Calculated properties

compound  symmetry  functional  ε″ (interband, 3 eV)  ε″ (interband, 5 eV)
NbNi5Cu2  I4/mmm  r2SCAN meta-GGA  18  7.1